## CpH adsorbed on bare Rh(111), coverage 1.01 per nm², intact
r²SCAN+rVV10 results
shortest bond from adsorbate C to surface Rh: 2.10 Å
largest change in C-C bond length on adsorption: 0.142 Å